Task: estimate the LAK on r2SCAN geometries result for an O atom (bonded to 2 In and 1 Zn; to 2 In, 1 Ga and 1 Zn without the defect; 2.57 Å from the defect) at an O vacancy holding one H (charge +1; as H on metal; the missing O was bonded to 1 In, 1 Ga and 2 Zn; nearest metals Ga at 1.9 Å, Zn at 2.3 Å, Zn at 2.4 Å, In at 2.5 Å and Zn at 3.2 Å) in InGaZnO4 with an amorphous structure (remark: such values missed their lab check; a learned potential made the glass).
Answer: ¹⁷O quadrupolar coupling constant C_Q 3.30 MHz